Computed values

[DFT-PBEsol] wurtzite Al0.67Sc0.33N with Zn on 2.08% of the cation sites and O on 2.08% of the anion sites, stress-free, one quasi-random Al31Sc16ZnN47O cell, uniform polarization reversal through the layered hexagonal structure (remark: not checked against measurements): polarization reversal barrier = 53.2 meV per formula unit, energy of the switched state relative to the initial state, with the dopant sites unchanged = 6.2 meV per formula unit